First-principles data

We ran HSE06+D3(BJ) on S2Se5Sn4Te in #156 and found that its density of states within about 0.4 eV of the Fermi energy is 0.102 states/eV per atom. When AsSbSe2U2 in #11 (2 + 2 superlattice) is calculated with DFT-LDA, the density of states within about 0.4 eV of the Fermi energy is 1.956 states/eV per atom, the electron spin polarization in an energy window around EF is 78.90 % and the largest atomic spin magnetic moment is 2.071 μ_B. When W2B3 in Cmcm is calculated with HSE06 hybrid DFT, the density of states within about 0.4 eV of the Fermi energy is 0.309 states/eV per atom. We ran DFT (PBEsol) on MoSi2-type AlAu2 and found that its density of states within about 0.4 eV of the Fermi energy is 0.238 states/eV per atom. We ran DFT-LDA on Al4Co3Mn in #123 and found that its density of states within about 0.4 eV of the Fermi energy is 0.536 states/eV per atom, its electron spin polarization in an energy window around EF is -22.31 %, its largest atomic spin magnetic moment is 1.722 μ_B, its magneto-crystalline anisotropy energy per atom (positive values indicate an easy axis) is 0.045 meV atom⁻¹, its MCA energy density (+ easy axis, − easy plane) is 0.643 MJ/m³ and its orbital magnetic moment μL of the most magnetic species is 0.055 μ_B. When AgPdY2 in #225 is calculated with HSE06 hybrid DFT, the density of states within about 0.4 eV of the Fermi energy is 0.541 states/eV per atom. We ran DFT (PBEsol) on Cu3FeS4 in #215 and found that its density of states within about 0.4 eV of the Fermi energy is 0.489 states/eV per atom, its electron spin polarization in an energy window around EF is 63.21 %, its largest atomic spin magnetic moment is 2.398 μ_B, its magneto-crystalline anisotropy energy per atom (positive values indicate an easy axis) is 0.000 meV atom⁻¹, its MCA energy density (+ easy axis, − easy plane) is 0.000 MJ/m³ and its orbital magnetic moment μL of the most magnetic species is 0.009 μ_B. When CHf4N2 in #119 is calculated with rev-vdW-DF2, the density of states within about 0.4 eV of the Fermi energy is 0.483 states/eV per atom. When Nb4Cr2IrRh in P4/mmm (2 + 2 superlattice) is calculated with DFT (PBEsol), the density of states within about 0.4 eV of the Fermi energy is 0.784 states/eV per atom. We ran TM on BaGe2PtRu in #119 and found that its density of states within about 0.4 eV of the Fermi energy is 0.349 states/eV per atom. When SbSn in #53 (4 + 4 superlattice) is calculated with OFR2, the density of states within about 0.4 eV of the Fermi energy is 0.495 states/eV per atom. When Sc2HfIn in P4/mmm is calculated with DFT (PBEsol), the density of states within about 0.4 eV of the Fermi energy is 0.969 states/eV per atom. We ran rSCAN on AuHfSc2 in #123 and found that its density of states within about 0.4 eV of the Fermi energy is 1.058 states/eV per atom. When BPt2 in #194 is calculated with HISS, the density of states within about 0.4 eV of the Fermi energy is 0.410 states/eV per atom. When Ag2Ge3Pd2Sr2Zn in #115 (1 + 1 superlattice) is calculated with vdW-DF3-opt1, the density of states within about 0.4 eV of the Fermi energy is 0.448 states/eV per atom. We ran rev-vdW-DF2 on SSeTa in #160 (4 + 4 superlattice) and found that its density of states within about 0.4 eV of the Fermi energy is 0.654 states/eV per atom. When Ge2Ta3Ti3 in #155 (1 + 1 superlattice) is calculated with DFT (PBEsol), the density of states within about 0.4 eV of the Fermi energy is 1.217 states/eV per atom. We ran WC on AuBaCdMg2 in #107 and found that its density of states within about 0.4 eV of the Fermi energy is 0.649 states/eV per atom. When Ru2NiPt8Au in Pmm2 (1 + 1 superlattice) is calculated with r2SCAN meta-GGA, the density of states within about 0.4 eV of the Fermi energy is 1.051 states/eV per atom, the electron spin polarization in an energy window around EF is -1.66 % and the largest atomic spin magnetic moment is 1.600 μ_B. We ran DFT (PBEsol) on SSeZn2 in #123 (3 + 3 superlattice) and found that its density of states within about 0.4 eV of the Fermi energy is 0.265 states/eV per atom. When Cu2Ti in #191 is calculated with DFT-LDA, the density of states within about 0.4 eV of the Fermi energy is 0.734 states/eV per atom. When TaTiW2 in #51 (4 + 4 superlattice) is calculated with DFT (PBEsol), the density of states within about 0.4 eV of the Fermi energy is 1.110 states/eV per atom. When GeIr2NbSiTi in #156 (1 + 1 superlattice) is calculated with r2SCAN+SOC (remark: doubtful: the cells may differ in a second way, such as a distortion that only some of them made, so their differences needn't come from the stated change), the density of states within about 0.4 eV of the Fermi energy is 0.427 states/eV per atom. When BiSbTe2U2 in #115 (1 + 1 superlattice) is calculated with AM05, the density of states within about 0.4 eV of the Fermi energy is 2.303 states/eV per atom, the electron spin polarization in an energy window around EF is 86.83 % and the largest atomic spin magnetic moment is 2.441 μ_B.